Simulation summary

crystal; symmetry; system; method; Voronoi spin population of the atom [electrons]; local p-channel spin population (PAW-sphere projection) [electrons]; d contribution to the site's PAW-sphere spin magnetisation [electrons]
hexagonal La2O3; P-3m1; Cu on La's site, charge -1, spin 1/2, about Cs symmetry, nucleus: La with 7 O at 2.34 to 2.94 Å, 5.01 Å from the atom with the most spin; HSE06; 0.003; 0.001; 0.001